Computed values

As4 Pd1 Sr3 (space group Immm, #71)
functional: r²SCAN+rVV10
elastic modulus c$_{11}$: 87.1 GPa
elastic modulus c$_{12}$: 27.4 GPa
elastic modulus c$_{13}$: 29.0 GPa
elastic modulus c$_{22}$: 117 GPa
elastic modulus c$_{23}$: 48.3 GPa
elastic modulus c$_{33}$: 93.8 GPa

Cu1 Ni3 (space group Pmmm, #47)
functional: r²SCAN
formation energy from the elements: 0.04 eV/atom

Fr3 Mn1 O4 (space group Imm2, #44)
functional: r²SCAN+U+rVV10
effective mass of electrons: 11.00 m_0

Ag1 Ba5 (space group C2/m, #12)
functional: r²SCAN
free-carrier plasma frequency: 1.29 eV
rms Fermi velocity ⟨v_F²⟩^(1/2): 2.00 ×10⁵ m/s
ρ$_{0λ}$ product: 63.1 ×10⁻¹⁶ Ω m²
lowest plasma frequency ω$_p$: 0.71 eV
maximum plasma energy ħω_p: 1.93 eV
figure of merit ρλ along the optimal transport axis: 29.6 ×10⁻¹⁶ Ω m²

Li2 Ni5 O10 (space group C2/m, #12)
functional: r²SCAN+U
effective density of states for holes at T = 300 K: 1.8e+20 cm^-3
energy separation to the next valence band of the same spin: 0.31 eV
energy offset to the valence-band maximum of the other spin channel: 0.93 eV

MnRhPdGe (space group I-4m2)
functional: r²SCAN
abs(C$_Q$) for Ge: 3.95 MHz
frequency of the uppermost Ge NQR line: 0.658 MHz

Sc5Ga4Al (space group P4/mmm)
functional: r²SCAN
reflectivity for light of wavelength 450 nm: 56 %
reflectivity for light of wavelength 550 nm: 58 %
reflectivity for light of wavelength 633 nm: 60 %
reflectivity for light of wavelength 650 nm: 60 %

C$_4$H$_9$CaCl$_2$N$_3$O$_{11}$ (space group P$\bar{1}$, #2)
functional: r²SCAN+rVV10
shortest Ca–O bond length: 2.31 angstrom

niobium pentabromide (space group P$\bar{1}$, #2)
functional: r²SCAN+rVV10
electric field gradient V$_{zz}$ at Nb: -7.85 ×10²¹ V/m²
EFG asymmetry (Nb): 0.50
abs(C$_Q$) for Nb: 60.7 MHz
frequency of the uppermost Nb NQR line: 9.91 MHz

Ag3 Hf1 Rb1 S4 (space group P$\bar{4}$3m, #215)
functional: r²SCAN+rVV10
remark: elastically unstable
crystallographic density D$_x$: 4.77 g/cm^3

Bi2 La1 O8 Ru1 (space group Cmmm, #65)
functional: r²SCAN
magnetization M: 0.00 μB per atom

Mg2Pd2Bi (space group P4/mbm)
functional: r²SCAN
N(E$_F$): 0.37 per eV per atom

Ho2OsB6 (space group Pbam)
functional: r²SCAN
ρλ along the worst axis: 123 ×10⁻¹⁶ Ω m²

Mg1 Rh5 Sc4 (space group P4/mmm, #123)
functional: r²SCAN
absorptive part of the interband relative permittivity at 0.5 eV: 72
absorptive part of the interband relative permittivity at 0.75 eV: 58
absorptive part of the interband relative permittivity at 1 eV: 48
absorptive part of the interband relative permittivity at 1.25 eV: 28
absorptive part of the interband relative permittivity at 1.5 eV: 21
absorptive part of the interband relative permittivity at 2 eV: 11

Au4 In2 La3 (space group C2/m, #12)
functional: r²SCAN
unscreened plasma energy of the conduction electrons: 3.46 eV
smallest eigenvalue of the unscreened plasma frequency tensor: 3.04 eV
energy of the lowest plasmon mode: 11.87 eV
localized surface plasmon resonance quality factor −ε$_1$/ε$_2$ at 633 nm: 0.37
total solar absorptance of an opaque surface: 40 %
luminous transmittance of a 10 nm thick film: 33 %

CsCr5Se8 (space group C2/m)
functional: r²SCAN
fully spin-polarised energy range at the top of the valence band: 0.26 eV
width of the fully spin-polarized energy window above the CBM: 0.79 eV

Cl8 Cs1 U1 Zn2 (space group R$\bar{3}$, #148)
functional: r²SCAN+U shifted to the HSE06 gap
E$_{onset}$ (direct absorption, α = 1/μm): 3.24 eV
theoretical onset energy in excess of the band gap E$_g$: 0.01 eV
E$_{onset}$ (direct absorption, α = 10/μm): 6.20 eV
direct optical absorption coefficient α at λ = 589 nm: 0.00 per μm
ideal solar cell efficiency for a 0.5 μm thick absorber with direct absorption only: 2.6 %

BaPd5Ga3 (space group Cmcm)
functional: r²SCAN
average interband ε₂ between 800 and 2500 nm: 41

Al1 Cu1 Sr1 (space group P4/nmm, #129)
functional: r²SCAN
K$_0$: 20 GPa

I8 Pu2 Rb1 Sr1 (space group P2/m, #10)
functional: r²SCAN+U
theoretical insulating-spin bandgap: 4.28 eV

Mo3 O14 P2 Sr1 (space group P2$_1$/m, #11)
functional: r²SCAN+U
m$_e$* along b: 49 m_0

I4 Sr1 Yb1 (space group P2/m, #10)
functional: HSE06
theoretical VBM–CBM gap: 3.06 eV

Ag1 Au5 Mg6 (space group Cmmm, #65)
functional: r²SCAN
formation energy from the elements: -0.55 eV/atom

K1 Na1 Nd1 O5 Ta1 (space group P4/nmm, #129)
functional: r²SCAN shifted to the HSE06 gap
remark: 4f levels left out
E$_{onset}$ (direct absorption, α = 1/μm): 5.95 eV
theoretical onset energy in excess of the band gap E$_g$: 0.97 eV
E$_{onset}$ (direct absorption, α = 10/μm): 6.51 eV
direct optical absorption coefficient α at λ = 589 nm: 0.00 per μm
ideal solar cell efficiency for a 0.5 μm thick absorber with direct absorption only: 0.0 %

H5 Mn1 Rb2 (space group P4/mmm, #123)
functional: r²SCAN
effective mass of electrons: 1.10 m_0

K4 Mn1 Mo3 O12 (space group P$\bar{1}$, #2)
functional: r²SCAN+U
elastic modulus c$_{11}$: 38.7 GPa
elastic modulus c$_{12}$: 16.5 GPa
elastic modulus c$_{13}$: 17.9 GPa
elastic modulus c$_{22}$: 52.2 GPa
elastic modulus c$_{23}$: 26.7 GPa
elastic modulus c$_{33}$: 52.5 GPa

Ba2 Cl1 O3 Tb1 (space group P4/nmm, #129)
functional: r²SCAN
formation energy from the elements: -3.25 eV/atom

As2 Fe1 O8 Y1 (space group I$\bar{4}$m2, #119)
functional: r²SCAN+U
shortest As–O bond length: 1.68 angstrom
shortest Fe–O bond length: 2.17 angstrom
shortest Y–O bond length: 2.24 angstrom

B6 Ba7 O18 Sn1 (space group R$\bar{3}$, #148)
functional: r²SCAN
m$_n$* parallel to the (001) plane: 0.75 m_0
conduction-band effective mass along c: 0.67 m_0

bcc Sn (space group Im-3m)
functional: r²SCAN
unscreened plasma energy of the conduction electrons: 11.66 eV
energy of the lowest plasmon mode: 13.65 eV
localized surface plasmon resonance quality factor −ε$_1$/ε$_2$ at 633 nm: 1.6
total solar absorptance of an opaque surface: 10 %
luminous transmittance of a 10 nm thick film: 10 %
average interband ε₂ between 800 and 2500 nm: 28

Ti2InB2 (space group Cmmm)
functional: r²SCAN
electric field gradient V$_{zz}$ at Ti: 3.09 ×10²¹ V/m²
EFG asymmetry (Ti): 0.29
abs(C$_Q$) for Ti: 18.5 MHz
frequency of the uppermost Ti NQR line: 3.93 MHz
electric field gradient V$_{zz}$ at In: 2.10 ×10²¹ V/m²
EFG asymmetry (In): 0.61

Fe2 Mg3 Y4 (space group P2/m, #10)
functional: r²SCAN
ρλ along the worst axis: 27.8 ×10⁻¹⁶ Ω m²
spin polarization P of the electric current: 36 %